Calculated properties

formula, space group, functional, volume per atom [Å³ per atom]
zinc tin phosphide (ZnSnP2), R-3m, r²SCAN+rVV10, 22.3